| compound | space group | method | atomic volume [Å³ per atom] |
|---|---|---|---|
| intermetallic LuZn12 | I4/mmm | DFT (r2SCAN) | 14.9 |
| intermetallic NbMo2Al | P42/mmc | DFT-PBEsol | 15.6 |